Calculated properties

- gas-phase reaction Ta(CH3O)5 → Ta(CH3O)3(HCHO) + CH3OH: r2SCAN+rVV10//PBE0-D3(BJ) (remark: the same calculation in ωB97M-V missed its lab check on main-group barriers; the saddle lies below the separated products) ΔH‡(298 K), single step 175.9 kJ/mol
- α-cristobalite SiO2(101) with 4.9 single silanols per nm², C atom (in C12H31MoN4; bonded to 3 H and N; one of 4 alike) of the adsorbed product of the step O-H* + Mo(NtBu)2(NMe2)2 → O-Mo(NtBu)(NHtBu)(NMe2)2*, coverage 0.61 per nm²: HSE06 ΔSCF on r2SCAN+rVV10 geometries (remark: not checked against measurements; the product may have lower forms) core-level C 1s binding-energy shift (relative to C bonded to 3 H and N in gaseous Mo(NtBu)2(NMe2)2) -0.11 eV
- gas-phase dissociation 2-C4F8 → CF3CFCF + CF3, parent molecule: (E)-octafluoro-2-butene: r2SCAN-D4//ωB97X-D3(BJ) (remark: not checked against measurements) bond cleavage energy at 0 K 4.08 eV
- layered hexagonal (held flat) AlN with compensating vacancies on 4.17% of the cation sites and compensating vacancies on 4.17% of the N sites, Al46N46 cell at its equilibrium lattice parameters: LDA (remark: not checked against measurements) energy above the wurtzite phase 107.0 meV per formula unit
- melt-quenched amorphous InGaZnO4 (quench rate 3 K/ps), Ga atom (neighbours O at 1.74, 1.76 and 1.78 Å; nearest metal Ga at 3.07 Å; 2.49 Å from the defect) at an O vacancy (charge +2; the missing O was bonded to 1 In, 1 Ga and 1 Zn; nearest metals Zn at 2.2 Å, Ga at 2.5 Å, In at 2.7 Å, Ga at 3.2 Å and In at 3.4 Å): r2SCAN ΔSCF (remark: not checked against measurements; a learned potential made the glass; without the cell's charged background, about 0.2 eV higher per unit of positive charge) Ga 2p BE shift vs. mean Ga BE of the defect-free film 0.94 eV
- F/a-HfO2 at 6.7 F atoms nm⁻², surface F atom (bonded to Hf; level with the surface's top heavy atom): PBEsol ΔSCF on r2SCAN+rVV10 geometries (remark: its lab check passed, but had no case like this; one small patch, and a learned potential made the glass; the surface is metastable, as it has a lower form) F 1s binding energy (referenced to the vacuum level, calibrated to one measured line) 690.52 eV
- monoclinic As2Se3, Na dopant on an As site (Na_As), Wyckoff position 4e, coordinated by 3 Se at 2.42 Å on average: DD-RSH-CAM d_NN(Na–Se) at q = +2 2.86 Å, displacement of Na from the lattice site in charge state +2 1.51 Å, d_NN(Na–Se) at q = 0 2.98 Å, displacement of Na from the lattice site in charge state 0 1.22 Å, d_NN(Na–Se) at q = -2 2.84 Å, displacement of Na from the lattice site in charge state -2 0.49 Å
- Ni_Rh in Rh(111) (site depth 2.2 Å): rev-vdW-DF2 (remark: this method missed its lab check on pure metals) formation energy of substitutional Ni with respect to elemental solid Rh and ferromagnetic bulk Ni 0.16 eV, seg. energy (ref. like site at depth 4.3 Å, negative favors this site) -0.12 eV
- amorphous phase of In-Ga-Zn-O with 1:3:6 cation stoichiometry, Zn atom (neighbours O at 1.91, 1.98, 2.00 and 2.09 Å; nearest metal Ga at 2.76 Å; 3.48 Å from the defect) at interstitial H (charge 0; as H on metal; nearest metals Zn at 1.8 Å, Zn at 1.8 Å, Ga at 2.4 Å, Ga at 2.7 Å and Zn at 3.0 Å): HSE06 on r2SCAN geometries (remark: a learned potential made the glass; the structure isn't a minimum in HSE06; the isotropic part lacks core polarization; this form is never the stable one in HSE06) A_iso(⁶⁷Zn) -4.9 MHz, ⁶⁷Zn hyperfine tensor eigenvalue closest to zero -4.2 MHz, intermediate-magnitude principal value of the ⁶⁷Zn hyperfine tensor -4.9 MHz, largest-magnitude principal value of the ⁶⁷Zn hyperfine tensor -5.5 MHz
- single gas-phase pair of neutral Cu and Ga atoms, lowest-energy state found, with respect to the isolated atoms: scalar-relativistic CCSD(T) (remark: not checked against measurements; less sure, as one determinant describes the pair poorly) interaction potential at an internuclear distance of 0.7 Å 453.1 eV, interaction potential at an internuclear distance of 0.9 Å 163.3 eV, interaction potential at an internuclear distance of 1 Å 97.87 eV
- polar orthorhombic (Pca21) ZrO2 with Ge on 6.25% of the cation sites, (111) film at 0% biaxial strain, one quasi-random Zr30Ge2O64 cell, uniform polarization reversal with oxygen crossing the cation planes, through Pbcm: HSE06 on r2SCAN+rVV10 geometries (remark: not checked against measurements) ferroelectric switching energy barrier 190.6 meV per formula unit
- gas-phase ion-pair formation e⁻ + Cl2 → Cl⁺ + Cl⁻ + e⁻, parent molecule: chlorine: PBE0-D3(BJ)//ωB97X-D3(BJ) (remark: not checked against measurements) thermodynamic threshold (T = 0 K) 11.94 eV
- zincblende GaP, missing Ga atom (v_Ga), charge -1, spin 1, about C3v symmetry, nucleus: Ga with 4 P at 2.36 to 2.37 Å, 4.58 Å from the atom with the most spin, mean of 6 alike: DD-PBE0 on HSE06 geometries ∫(ρ↑ − ρ↓) dV over the atom's Voronoi cell -0.001 electrons
- formation of Al(N(CH3)2)3* and F* from Al(N(CH3)2)3F* on the Al3Ta(110) slab terminated by Al atoms: optB88-vdW//rev-vdW-DF2 (remark: the same calculation in rev-vdW-DF2 missed its lab check) activation energy (E_a) relative to the adsorbed reactant state 0.59 eV
- rocksalt HfN [#225]: PBEsol (remark: not checked against measurements) ballistic conductance per unit area across the (001) plane 1.08 ×10¹⁵ S/m², ballistic conductance per unit area across the (110) plane 1.18 ×10¹⁵ S/m², ballistic conductance per unit area across the (111) plane 1.21 ×10¹⁵ S/m², mean ballistic G/A, averaged over all planes 1.16 ×10¹⁵ S/m²
- Si(100)-(2×1), with one Cl on each dimer atom, etch step (*Si)2(*SiCl)SiCl → the surface without it + SiCl2(g) (SiCl2 leaving, with its neighbour's Cl; biaxially strained by -2%), 1.14 nm² cell: HSE06-D3(BJ)//r2SCAN+rVV10 (remark: r2SCAN+rVV10 missed its lab check on desorption; for the first to leave a perfect terrace) energy of reaction to form the isolated products 5.45 eV